Simulation summary

In2Ga3N4Sb (R3m)
functional: GGA-PBEsol
lowest optical phonon at the zone centre (negative if imaginary): 26.83 cm⁻¹

Sc6Ag4AlIn (I4/mmm)
functional: PET-OMat-S (machine-learned potential)
lowest optical phonon at the zone centre (negative if imaginary): 43.69 cm⁻¹

SrCuBi (P-6m2)
functional: HSE
lowest optical phonon at the zone centre (negative if imaginary): 71.82 cm⁻¹

Hg5SSe4 (R3m)
functional: GGA-PBEsol
lowest optical phonon at the zone centre (negative if imaginary): 16.98 cm⁻¹
mean lattice thermal conductivity at 300 K: 0.910 W/(m K)
lattice thermal conductivity across the c axis at 300 K: 0.970 W/(m K)
mean lattice thermal conductivity at 300 K with a single isotope of each element: 0.913 W/(m K)

NaNbOCl4 (C2)
functional: rVV10
lowest optical phonon at the zone centre (negative if imaginary): -45.91 cm⁻¹

CaAgCuSi2 (I-4m2), at 6 GPa
functional: HISS
lowest optical phonon at the zone centre (negative if imaginary): 123.2 cm⁻¹

delafossite ScCuO2 (R-3m)
functional: HSE
lowest optical phonon at the zone centre (negative if imaginary): 139.6 cm⁻¹

Heusler Co2MnGa (Fm-3m), +1.6% uniaxial strain along [110], other dimensions held
functional: r²SCAN
lowest optical phonon at the zone centre (negative if imaginary): 212.0 cm⁻¹

Sr3VO4 (P2/c)
functional: r²SCAN
lowest optical phonon at the zone centre (negative if imaginary): 93.71 cm⁻¹

Pt2Co3 (R-3m)
functional: GGA-PBEsol
lowest optical phonon at the zone centre (negative if imaginary): 58.99 cm⁻¹

Sr2SiO4 (I4/mmm)
functional: HSE
lowest optical phonon at the zone centre (negative if imaginary): 146.5 cm⁻¹

ScPt2Zn3 (P6/mmm), biaxial ε_∥ = -0.5%, (0001) plane
functional: PET-MAD-S 1.6 (machine-learned potential)
lowest optical phonon at the zone centre (negative if imaginary): -31.88 cm⁻¹

Mo2PtNi (P4/mmm)
functional: PET-OMat-S (machine-learned potential)
lowest optical phonon at the zone centre (negative if imaginary): 117.4 cm⁻¹

AgGaCl4 (I-4)
functional: GGA-PBEsol
lowest optical phonon at the zone centre (negative if imaginary): 32.44 cm⁻¹
mean electronic relative permittivity: 3.001
long-wavelength refractive index (mean over directions): 1.732
birefringence (extraordinary less ordinary index): 0.039

SrPdP (I4_1md)
functional: r²SCAN
lowest optical phonon at the zone centre (negative if imaginary): 101.4 cm⁻¹

InGa2BN4 (R3m)
functional: GFN1-xTB (tight binding)
lowest optical phonon at the zone centre (negative if imaginary): 58.04 cm⁻¹

KYTe2 (P-3m1)
functional: PET-OMat-S (machine-learned potential)
lowest optical phonon at the zone centre (negative if imaginary): 76.36 cm⁻¹
mean lattice thermal conductivity at 300 K: 2.212 W/(m K)
lattice thermal conductivity across the c axis at 300 K: 2.705 W/(m K)
lattice thermal conductivity along the c axis at 300 K: 1.225 W/(m K)
mean lattice thermal conductivity at 300 K with a single isotope of each element: 2.239 W/(m K)

Co2AlSi2 (P-3m1), +1% biaxial strain in the (0001) plane
functional: PET-OMat-S (machine-learned potential)
lowest optical phonon at the zone centre (negative if imaginary): 191.9 cm⁻¹

K4H2ClBr (P2/m), at a pressure of 6 GPa
functional: GGA-PBEsol
lowest optical phonon at the zone centre (negative if imaginary): 46.65 cm⁻¹
mean electronic relative permittivity: 2.905
long-wavelength refractive index (mean over directions): 1.704

Ge2Se3S (Fmm2)
functional: PET-OMAD-S (machine-learned potential)
lowest optical phonon at the zone centre (negative if imaginary): -104.6 cm⁻¹

CaCo2Si2 (I4/mmm), uniaxial [110] strain of +1%
functional: HSE
lowest optical phonon at the zone centre (negative if imaginary): 211.1 cm⁻¹

ThTeF2 (Pmmn), -0.8% uniaxial strain along [001]
functional: HSE
lowest optical phonon at the zone centre (negative if imaginary): 63.49 cm⁻¹

Cu2ZnSiSSe3 (Cm)
functional: PBE0
lowest optical phonon at the zone centre (negative if imaginary): 68.77 cm⁻¹

SrHfIrAl (F-43m)
functional: PET-OMat-S (machine-learned potential)
lowest optical phonon at the zone centre (negative if imaginary): 95.42 cm⁻¹